Simulation summary

compound; symmetry; method; incompressibility [GPa]
Al2NP; P3m1; RPBE; 103
SrAl2TiO6; P4/mmm; DFT (PBEsol); 199
Ca6Bi3Br2Cl; P31m; PET-OMAD-S (machine-learned potential); 26
TaNbN2; P-6m2; DFT (PBE); 327
LaScTa2Se8; Cm; MACE-MPA-0 (machine-learned potential); 35
Nb2Se5; I4/mmm; SevenNet-0 (machine-learned potential); 50
InScAlAs3; Imm2; PET-OMAD-S (machine-learned potential); 61
CsNaPb2F6; R3; SevenNet-0 (machine-learned potential); 31